crystal & symmetry & theory & surface energy γ [J m⁻²] \\
\hline
LiMgZrAl(331) surface & F$\bar{4}$3m & r2SCAN meta-GGA & 1.22 \\